We ran DFT (r2SCAN) on a neutral Ni-site vacancy (V_Ni) in η-TiNi3 [P63/mmc, No. 194] (Ni-rich) and found that its energy of formation is 1.94 eV. We ran r2SCANh on Sn7MoO16 [C2, No. 5] and found that its ΔE_f is -1.85 eV/atom. We ran DFT (r2SCAN) on SrYGa3O7 [Cmm2, No. 35] and found that its ΔE_f is -2.67 eV/atom. We ran DFT (PBEsol) on Y4Ge3 [I-43d, No. 220] and found that its volume is 23.8 Å3/atom.